DFT results

MgSiO3 (11-20) [#161], 9.8 Å film | GGA-PBE | mean nearest-neighbour (NN) spacing 1.752 Å | height difference between the highest and lowest nuclei in the film 9.299 Å | minimum distance between any two atoms 1.614 Å
vulcanite (CuTe) [#59], two-dimensional crystal, 3 layers | PBE+D3(BJ) | mean nearest-neighbour (NN) spacing 2.595 Å | distance between the outermost atomic planes 17.64 Å | average spacing between neighboring layers 6.848 Å
In2Al3P5 [Imm2], (100) surface, 8.0 Å film | GGA-PBEsol | mean nearest-neighbour (NN) spacing 2.376 Å | height difference between the highest and lowest nuclei in the film 6.617 Å | minimum distance between any two atoms 2.324 Å
PdAuSn8 (010) [#21], 5.9 Å film | GGA-PBE | mean nearest-neighbour (NN) spacing 2.806 Å | height difference between the highest and lowest nuclei in the film 2.765 Å | minimum distance between any two atoms 2.796 Å
GeSi4C (11-20) [#156], 3.6 Å film | GGA-PBEsol | mean nearest-neighbour (NN) spacing 2.048 Å | height difference between the highest and lowest nuclei in the film 2.823 Å | minimum distance between any two atoms 1.794 Å
ZrTi3O8 (100) [#65], 9.7 Å film | DFT-LDA | mean nearest-neighbour (NN) spacing 1.879 Å | height difference between the highest and lowest nuclei in the film 9.004 Å | minimum distance between any two atoms 1.773 Å
InTe-I (101), 8.3 Å film | GGA-PBE | mean nearest-neighbour (NN) spacing 2.899 Å | height difference between the highest and lowest nuclei in the film 6.531 Å | minimum distance between any two atoms 2.679 Å
MgZn2S2Se (11-20) [#156], 7.9 Å film | GGA-PBE | mean nearest-neighbour (NN) spacing 2.351 Å | height difference between the highest and lowest nuclei in the film 6.774 Å | minimum distance between any two atoms 2.275 Å
CdI2-type NiTe2 (10-10), 13.3 Å film | GGA-PBEsol | mean nearest-neighbour (NN) spacing 2.511 Å | height difference between the highest and lowest nuclei in the film 11.86 Å | minimum distance between any two atoms 2.489 Å
Cd2SSe (11-20) [#166], 8.0 Å film | GGA-PBE | mean nearest-neighbour (NN) spacing 2.587 Å | height difference between the highest and lowest nuclei in the film 6.482 Å | minimum distance between any two atoms 2.546 Å
CoCuSi2 (100) [#31], 3.4 Å film | GGA-PBE | mean nearest-neighbour (NN) spacing 2.224 Å | height difference between the highest and lowest nuclei in the film 1.969 Å | minimum distance between any two atoms 2.192 Å
Sb2S3 [#12], two-dimensional crystal, 1 layer | PBE+D3(BJ) | mean nearest-neighbour (NN) spacing 2.503 Å | distance between the outermost atomic planes 6.653 Å | a-axis lattice constant 3.785 Å | cell length b 13.94 Å
FeCoPt2 [Pmmm], (110) surface, 8.7 Å film | GGA-PBEsol | mean nearest-neighbour (NN) spacing 2.564 Å | height difference between the highest and lowest nuclei in the film 6.462 Å | minimum distance between any two atoms 2.506 Å
Bi3Se2S (11-20) [#164], 6.8 Å film | GGA-PBEsol | mean nearest-neighbour (NN) spacing 2.839 Å | height difference between the highest and lowest nuclei in the film 4.618 Å | minimum distance between any two atoms 2.775 Å
beta-Ga2O3 (100) [#12], 12.1 Å film | GGA-PBE | mean nearest-neighbour (NN) spacing 1.888 Å | height difference between the highest and lowest nuclei in the film 10.22 Å | minimum distance between any two atoms 1.852 Å
LiCuO2 [C2/m], (100) surface, 12.5 Å film | GGA-PBEsol | mean nearest-neighbour (NN) spacing 1.892 Å | height difference between the highest and lowest nuclei in the film 10.62 Å | minimum distance between any two atoms 1.830 Å
ZrSiTe (100) [#129], 3.7 Å film | GGA-PBEsol | mean nearest-neighbour (NN) spacing 2.651 Å | height difference between the highest and lowest nuclei in the film 3.526 Å | minimum distance between any two atoms 2.316 Å
BAlN2, thin (11-20)-oriented layer, about 9 Å thick (on the ordered crystal's own axes), with Sb for the outermost Al | GGA-PBEsol | mean nearest-neighbour (NN) spacing 1.614 Å | distance between the outermost atomic planes 8.213 Å | nearest-neighbour distance from a substitution site to the rest of the slab 2.047 Å
Ga3As2Sb (11-20) [#156], 8.2 Å film | GGA-PBEsol | mean nearest-neighbour (NN) spacing 2.474 Å | height difference between the highest and lowest nuclei in the film 7.205 Å | minimum distance between any two atoms 2.429 Å
Ti3CN2 [Immm], (001) surface, 9.1 Å film | GGA-PBE | mean nearest-neighbour (NN) spacing 2.068 Å | height difference between the highest and lowest nuclei in the film 7.464 Å | minimum distance between any two atoms 2.022 Å
LiAg2Br3 (010) [#65], 8.4 Å film | GGA-PBEsol | mean nearest-neighbour (NN) spacing 2.755 Å | height difference between the highest and lowest nuclei in the film 5.768 Å | minimum distance between any two atoms 2.608 Å
Mn2CuAl [Pmmm], (110) surface, 8.6 Å film | GGA-PBEsol | mean nearest-neighbour (NN) spacing 2.550 Å | height difference between the highest and lowest nuclei in the film 6.663 Å | minimum distance between any two atoms 2.523 Å
orthorhombic TiNiSi (010), 5.4 Å film | GGA-PBEsol | mean nearest-neighbour (NN) spacing 2.343 Å | height difference between the highest and lowest nuclei in the film 3.967 Å | minimum distance between any two atoms 2.249 Å
hexagonal close-packed Ti (11-20), 7.3 Å film | GGA-PBE | mean nearest-neighbour (NN) spacing 2.748 Å | height difference between the highest and lowest nuclei in the film 5.637 Å | minimum distance between any two atoms 2.729 Å